Simulation summary

| formula | space group | theory | remark | result |
|---|---|---|---|---|
| CdMnSe₂ | Cm, #8 | PBEsol0 | - | largest atomic spin magnetic moment 4.428 μB |
| InN₂Y | P4/nmm, #129 | DFT (PBE) | without LO-TO splitting | highest-frequency Γ mode without LO–TO splitting 579 cm⁻¹ |